DFT results

Q: What does r2SCAN+SOC give for Al₂AsP [I4̄2d, No. 122]?
A: The intrinsic charge-carrier density (ni, 900 K) is 1.5e+15 cm^-3.

Q: What does r2SCAN+SOC give for MgCd₄Se₅ [I4̄, No. 82]?
A: The intrinsic charge-carrier density (ni, 900 K) is 5.4e+15 cm^-3.

Q: What does r2SCAN+SOC give for tetragonal WO₃ [P4/ncc, No. 130] (remark: The undoped crystal's own electrons and holes change the coefficient by 10 μV/K or more up to 10¹⁸ per cm³ at 900 K, and the second set's often at heavier doping and lower temperature too. Those values hang on the gap, and on giving electrons and holes the same relaxation time. r2SCAN usually makes a gap too narrow. HSE06 gives these bands a gap of 2.33 eV)?
A: The intrinsic charge-carrier density (ni, 900 K) is 5.2e+16 cm^-3.

Q: What does r2SCAN+SOC give for Hf₂N₂Se [P6₃/mmc, No. 194] (remark: The undoped crystal's own electrons and holes change the coefficient by 10 μV/K or more up to 10¹⁸ per cm³ at 900 K, and the second set's often at heavier doping and lower temperature too. Those values hang on the gap, and on giving electrons and holes the same relaxation time. r2SCAN usually makes a gap too narrow. HSE06 gives these bands a gap of 1.42 eV)?
A: The intrinsic charge-carrier density (ni, 600 K) is 6e+15 cm^-3 and the intrinsic charge-carrier density (ni, 900 K) is 2.4e+17 cm^-3.

Task: estimate the r2SCAN+SOC result for NaCl-type SmBi (remark: The undoped crystal's own electrons and holes change the coefficient by 10 μV/K or more up to 10²¹ per cm³ at 300 K, up to 10²¹ at 600 K and up to 10²¹ at 900 K, and the second set's often at heavier doping and lower temperature too. Those values, of which some even have their sign reversed, hang on the overlap, and on giving electrons and holes the same relaxation time. r2SCAN can close a real gap. In the DFT code and without spin-orbit coupling, HSE06 gives these bands no gap).
Answer: intrinsic charge-carrier density (ni, 300 K) 5.6e+20 cm^-3, intrinsic charge-carrier density (ni, 600 K) 5.7e+20 cm^-3 and intrinsic charge-carrier density (ni, 900 K) 6.1e+20 cm^-3

Task: estimate the r2SCAN+SOC result for BaCu₂O₄ [I4₁/a, No. 88] (remark: The undoped crystal's own electrons and holes change the coefficient by 10 μV/K or more up to 10¹⁸ per cm³ at 600 K and up to 10²⁰ at 900 K, and the second set's often at heavier doping and lower temperature too. Those values hang on the gap, and on giving electrons and holes the same relaxation time. r2SCAN usually makes a gap too narrow. HSE06 gives these bands a gap of 2.22 eV; The holes are so heavy that they may hop rather than move in bands, which the calculation assumes).
Answer: intrinsic charge-carrier density (ni, 600 K) 3.2e+17 cm^-3 and intrinsic charge-carrier density (ni, 900 K) 1.1e+19 cm^-3

Q: What does r2SCAN+SOC give for BiTeS [C2/m, No. 12] (remark: The undoped crystal's own electrons and holes change the coefficient by 10 μV/K or more up to 10²⁰ per cm³ at 300 K, up to 10²⁰ at 600 K and up to 10²¹ at 900 K, and the second set's often at heavier doping and lower temperature too. Those values, of which some even have their sign reversed, hang on the overlap, and on giving electrons and holes the same relaxation time. r2SCAN can close a real gap. HSE06 gives these bands no gap)?
A: The intrinsic charge-carrier density (ni, 300 K) is 8.3e+19 cm^-3, the intrinsic charge-carrier density (ni, 600 K) is 1.2e+20 cm^-3 and the intrinsic charge-carrier density (ni, 900 K) is 1.7e+20 cm^-3.

Q: What does r2SCAN+SOC give for defect chalcopyrite CdIn₂Te₄?
A: The intrinsic charge-carrier density (ni, 600 K) is 2.8e+14 cm^-3 and the intrinsic charge-carrier density (ni, 900 K) is 2.7e+16 cm^-3.